Compound; Space group; Case; Theory; Remark; Result
W(110)/m-HfO2(010)/W(110) stack with 5.6 extra O atoms per nm²; -; "O atom (bonded to 2 W at 2.04 to 2.11 Å and 1 Hf at 2.05 Å; 3.6 Å from the defect's centre; 1.6 Å into the monoclinic HfO2(010) from the electrode's outer plane) at H on O's site (1.8 Å into the monoclinic HfO2(010) from the electrode's outer plane) in a stack"; r2SCAN ΔSCF; "atoms' shifts narrowly missed their lab check; one small model of the interface; includes a wider rearrangement of the stack"; O 1s BE shift vs. the same atom without the defect -1.07 eV
amorphous GeSe2 network; -; one N2 molecule, at rest in the lowest-energy site of one cell, centered 3.3 Å from the nearest atom of the pristine glass, shortest contact N–Se 3.42 Å; r2SCAN+rVV10; a learned potential made the glass; "highest harmonic vibrational wavenumber of the guest in the rigid glass 2480 cm^-1; 2nd highest harmonic eigenfrequency of the guest with the glass immobilised 130 cm^-1; 3rd highest harmonic frequency from the guest-only partial Hessian 110 cm^-1; 4th highest harmonic vibrational wavenumber of the guest in the rigid glass 90 cm^-1; 5th highest harmonic vibrational wavenumber of the guest in the rigid glass 60 cm^-1; 6th highest harmonic vibrational wavenumber of the guest in the rigid glass 60 cm^-1"
amorphous Ga-Zn oxide (Ga:Zn = 5:1); -; "Zn atom (bonded to 4 O; 3.55 Å from the defect) at an O vacancy with one H 3.9 Å away (charge +1; as H on metal; the missing O was bonded to 3 Ga; the metals nearest to the vacant site are Ga at 1.8 Å, Ga at 2.1 Å, Ga at 2.4 Å, Ga at 2.9 Å and Ga at 3.2 Å)"; HSE06 on r2SCAN geometries; "such values missed their lab check; a learned potential made the glass"; ⁶⁷Zn quadrupole coupling constant (C_Q) -29.1 MHz
product-side complex on the gas-phase ligand-exchange pathway from In(CH3)3 + BBr3 to In(CH3)2Br + BBr2CH3; -; spin multiplicity 1; ωB97X-D3(BJ); -; "In-C bond length (bond that breaks during the reaction) 3.97 angstrom; Mayer bond order (MBO) of the In–C bond cleaved during the reaction 0.00; B-Br bond length (bond that breaks during the reaction) 2.12 angstrom; Mayer bond order (MBO) of the B–Br bond cleaved during the reaction 0.84; In–Br distance (bond formed in the reaction) 2.69 angstrom; In–Br Mayer BO (bond made in the reaction) 0.46"
gas-phase abstraction MoH2(EtCp)2 + CH3 → MoH(EtCp)2 + CH4; -; -; PW6B95-D3(BJ)//ωB97X-D3(BJ); the same calculation in ωB97M-V missed its lab check on transition metals' reaction enthalpies; ΔH_rxn at 298 K -161.3 kJ mol⁻¹
α-Al2O3; R-3c; Ca on Al's site next to Si on Al's site, charge +1, spin 1/2, about C1 symmetry, nucleus: Al with 6 O at 1.80 to 2.18 Å, 2.18 Å from the atom with the most spin; PBEsol on HSE06 geometries; -; "²⁷Al nuclear quadrupole coupling constant (NQCC) -6.94 MHz; net spin within the atom's Voronoi cell -0.002 electrons"
amorphous indium gallium oxide with an atomic In:Ga ratio of 1:5; -; "In atom (bonded to 6 O; 3.18 Å from the defect) at interstitial H (charge -1; as H on metal; nearest metals Ga at 1.6 Å, Ga at 2.3 Å, Ga at 2.4 Å, Ga at 2.9 Å and In at 3.2 Å)"; LAK on r2SCAN geometries; "such values missed their lab check, which had only other elements; a learned potential made the glass; usually not the lowest form at this charge"; ¹¹⁵In quadrupolar coupling constant C_Q 224 MHz
hydrogen interstitial defect in a-In-Ga-O, In/Ga = 1/1; -; Fermi energy at EC, chemical potential set by ½H2; HSE06; "a learned potential made the glass; the activation energy is too high, to judge by measurements"; SD over samples of E_f,min + Em,LR, q = +1 0.13 eV
CH2CH2I on the (111) face of iridium precovered by N,N′-dimethylacetamidinate at 2.5 per nm²; -; 1.61 nm² cell, Me-amd: N,N'-dimethylacetamidinate; RPBE//rev-vdW-DF2; the same calculation in rev-vdW-DF2 missed its lab check on clean surfaces; formation energy w.r.t. CH4(g) + HI(g) + H2(g) 2.32 eV
SiC; P6_3mc, No. 186; Cl_C at an a-type edge threading dislocation, polytype 4H, 1/3⟨11-20⟩(1-100) slip system, ξ = [0001], minimum-energy core among those found, linear defect density of 1 per 10.1 Å; r2SCAN; -; "Cl nearest-neighbour distance at the dislocation core (q = +1) 2.21 angstrom; q_Löwdin(Cl) at the dislocation core, defect charge q = +1 0.04 e; distance from the dislocation core center to the most stable site, q = +1 1.1 angstrom; percentage excess in Voronoi volume, in the pristine core, at its preferred site in charge state +1 35.0 %"
AlF(N(CH3)2)2 adsorbed on the Al-terminated (110) surface of D0₂₃ ZrAl3; -; -; rev-vdW-DF2; -; "nearest-neighbour distance from adsorbate Al to surface Al 2.74 angstrom; closest Al(ads)–Zr(surf) contact 2.80 angstrom; closest N(ads)–Al(surf) contact 2.10 angstrom; closest F(ads)–Al(surf) contact 1.92 angstrom; longest Al-N bond length in the adsorbate 1.97 angstrom; carbon–nitrogen bond length in the adsorbate 1.48 angstrom"
N on O's site with added H near the interface of amorphous SiO2 on amorphous InGaZnO4 (model 2); -; 6.4 Å into the amorphous InGaZnO4 from interface 1; HSE06; "one site in one model; includes a wider rearrangement of the stack; not checked against measurements"; Eb(H) at constant q = +2 (vs. free H atom, Eb > 0 means bound) 2.43 eV
the gas-phase ligand exchange B(CH3)3 + Si(CH3)3(N(CH3)2) → B(CH3)2(N(CH3)2) + Si(CH3)4; -; -; r2SCAN-D4//ωB97X-D3(BJ); not checked against measurements; enthalpic barrier at 298 K from infinitely separated reactants along the singlet reaction path 138.9 kJ mol⁻¹
F at the coincidence interface of Mo(110) with two sheets of graphene; -; most stable interstitial site, one solute atom per 1.12 nm², matched at 16:22 surface cells, rotated by 6.2°, graphene strained by -0.1% and -2.6%; r2SCAN+rVV10; "not checked against measurements; an idealized interface, with no sites tried inside the graphene"; energy change on moving the solute from a substitutional site in bulk Mo to the segregation site -3.97 eV
Rh; Fm-3m, No. 225; compression ∥ [110], all other σij = 0; r2SCAN; -; "lowest elastic wave modulus when strained 8% in compression 83.8 GPa; lowest elastic wave modulus when strained 10% in compression 63.3 GPa"
the gas-phase dissociative electron attachment e⁻ + CoCp(NH3) → Co(NH3) + Cp⁻; -; -; CCSD(T)//ωB97X-D3(BJ); "not checked against measurements; some of this molecule's thresholds have a large triples correction; a ground state's spin is unsure"; thermochemical threshold at 0 K 2.14 eV